Simulation summary

clean W(110) surface, reaction [C8H18O3P]* + MoCl5 → Cl* + [C8H18O3P]MoCl4* at a full inhibitor layer of octylphosphonic acid (bound by OctPO3H2 → PC8H18O3* + ½ H2; 5.4 per nm²), less one molecule per cell,, 1.48 nm² cell, gas at 10 Pa | transition-state theory on optB88-vdW//r2SCAN+rVV10 (remark: not checked against measurements; from a constrained structure, not a true saddle; the reference layer relaxed to a lower form; with estimated vibrations) | log10 of the reverse rate constant in s⁻¹ (400 °C) 9.5